First-principles data

LiMg2Ge (Fm-3m)
functional: DFT (PBE)
theoretical density: 2.78 g/cm³
energy relative to the most stable decomposition products: 139 meV per atom
crystal binding energy relative to isolated atoms: 2.22 eV/atom
electronic DOS g(EF): 0.53 per eV per atom

La3SiBi2 (Cmcm, orthorhombic)
functional: DFT (r2SCAN)
theoretical density: 7.05 g/cm³
crystal binding energy relative to isolated atoms: 4.54 eV/atom
electronic DOS g(EF): 0.40 per eV per atom

BiCdO2Br (P2_1/m, monoclinic)
functional: vdW-DF3-opt2
theoretical density: 7.13 g/cm³
energy relative to the most stable decomposition products: -4 meV per atom

MnO (P4_2/mnm, tetragonal)
functional: r2SCAN+U
theoretical density: 4.22 g/cm³
energy relative to the most stable decomposition products: 36 meV per atom
observed: MnO (manganosite, Fm-3m): density = 5.364 g/cm³

NaFeAs (P4/nmm, tetragonal)
functional: r2SCAN+rVV10
theoretical density: 4.58 g/cm³
energy relative to the most stable decomposition products: -54 meV per atom
crystal binding energy relative to isolated atoms: 3.43 eV/atom

Li2MgCl4 (Imma, orthorhombic)
functional: DFT (r2SCAN)
theoretical density: 2.12 g/cm³
energy relative to the most stable decomposition products: -4 meV per atom
crystal binding energy relative to isolated atoms: 3.55 eV/atom

LiCuGe (P6_3/mmc, hexagonal)
functional: DFT (r2SCAN)
theoretical density: 5.70 g/cm³
energy relative to the most stable decomposition products: 42 meV per atom
crystal binding energy relative to isolated atoms: 3.32 eV/atom
electronic DOS g(EF): 0.26 per eV per atom

ZrWSi (Pnma, orthorhombic)
functional: DFT (PBE)
theoretical density: 9.88 g/cm³
energy relative to the most stable decomposition products: -21 meV per atom
crystal binding energy relative to isolated atoms: 7.04 eV/atom
electronic DOS g(EF): 0.41 per eV per atom